polar orthorhombic (Pca21) Hf0.5Zr0.5O2 with Ba on 3.12% of the cation sites and compensating vacancies on 1.56% of the O sites, film constrained in plane to the (001) net of the polar phase, biaxially strained by +2%, own lowest-energy orientation, alloy modeled by one Zr16Hf15BaO63 SQS; HSE06 on r2SCAN+rVV10 geometries (remark: not checked against measurements); highest filled level relative to the polar Pca21 film's (aligned at the anions): -0.10 eV; lowest empty level relative to the polar Pca21 film's (aligned at the anions): 0.11 eV